We ran rev-vdW-DF2 on O at a subsurface interstitial site of Si-terminated PtSi(011) (a, b, c labelled so that b < a < c, 1.3 O atoms per square nanometre, most stable site 2.37 to 4.73 Å beneath the surface) and found that its height of O above the clean surface's top atoms is -5.15 Å, its distance from O to the nearest Si is 1.67 Å and its Bader charge of O is -1.55 e.
We ran r²SCAN on O vacancy in amorphous Sn–Zn–O with a cation ratio Sn:Zn of 2:1 (E_F at the CBM, referenced to ½O2) (remark: a learned potential made the glass; not checked against measurements; some of its traps are shallow in r2SCAN, and may ionise in a larger cell) and found that its standard deviation over sites of the formation energy (charge 0) is 0.57 eV.